WMoS<sub>2</sub>Se<sub>2</sub> (space group Cm), two-dimensional crystal, 2L | LDA (VWN) | electron effective mass m*: 0.47 m_e
Ba<sub>2</sub>TiNbO<sub>6</sub> (space group P4/mmm) | rSCAN (remark: doubtful: it includes the strain energy of another functional's geometry) | heat of formation: -3.3 eV/atom